DFT results

Q: What does RPBE//r2SCAN+rVV10 give for the reaction SiH2(g) + Cl* → SiH2Cl* (insertion in a surface bond) at a surface Ge atom on Ge(001)-(2×1):Cl (2.56 nm² simulation cell) (remark: not checked against measurements; a structure isn't fully relaxed)?
A: The adsorption energy before reaction (negative if bound) is -0.49 eV.